Simulation summary

When CsCl-type CoHf (110) (film 11.0 angstroms in thickness) is calculated with GGA-PBEsol (remark: not the ground state; doubtful), the magnetic moment per atom is 0.06 μB/atom. We ran LDA on a film, in (101) orientation, of Co2CaAs2 (thickness ≈ 7 Å, indices referred to the ordered cell) and found that its magnetic moment per atom is 0.00 μB/atom. When NiCoHfSi2 (I-4m2) is calculated with WC, the magnetic moment per atom is 0.06 μB/atom. We ran GGA-PBEsol on the (110) surface of MnFePtNi (P4mm) (5.7 Å film) and found that its magnetic moment per atom is 1.97 μB/atom. We ran WC on FeCo (100) (Cmmm) (film 8.3 angstroms in thickness) and found that its magnetic moment per atom is 2.20 μB/atom. When PdCo (11-20) (R-3m) (film 9.4 angstroms in thickness) is calculated with optB86b-vdW, the magnetic moment per atom is 1.09 μB/atom. When LiGaVS4 (Imma) is calculated with GGA-PBE, the magnetic moment per atom is 0.14 μB/atom. When NiPtCo (110) (I4mm) (film 7.4 angstroms in thickness) is calculated with r²SCAN, the magnetic moment per atom is 1.03 μB/atom. When Co2SrAs2 (101) (I4/mmm) (film 7.4 angstroms in thickness) is calculated with LDA, the magnetic moment per atom is 0.00 μB/atom. When CuAl2-type CrSb2 (101) (film 8.5 angstroms in thickness) is calculated with r²SCAN, the magnetic moment per atom is 1.01 μB/atom. We ran GGA-PBE on CsCl-type TiCo (110) (film 6.3 angstroms in thickness) and found that its magnetic moment per atom is 0.03 μB/atom. We ran GGA-PBEsol on PdPtFe2 (110) (Pmmm) (film 4.3 angstroms in thickness) and found that its magnetic moment per atom is 1.71 μB/atom.